DFT results

With MVS, we obtain for Ti3Ir2Cu (space group P-3m1) a density of states within about 0.2 eV of the Fermi level of 0.551 states/eV per atom.
With DFT-PBEsol, we obtain for CaCuAsF (space group P4/nmm) (+1% uniaxial strain along [100]) a density of states within about 0.2 eV of the Fermi level of 0.426 states/eV per atom, an energy relative to the unstrained cell of 0.560 meV/atom and a uniaxial stress, positive in tension of 0.429 GPa.